Simulation summary

We ran optB88-vdW//rev-vdW-DF2 on the elementary step RuCl2(CO)3* → RuCl2(CO)2* + CO* on Ru(0001) at an Si precoverage of 11.8 nm⁻² (1.02 nm² cell) (remark: the same calculation in rev-vdW-DF2 missed its lab check on clean surfaces' barriers; the layer has a lower arrangement that the search missed; the barrier may be too high, as the path starts above the reactants' lowest state; the surface itself rearranges; the layer rearranges into a lower form than its reference) and found that its ETS relative to the gas-phase reactant is -2.39 eV and its change in apparent activation energy relative to the clean surface, both measured from the gas phase is 2.15 eV.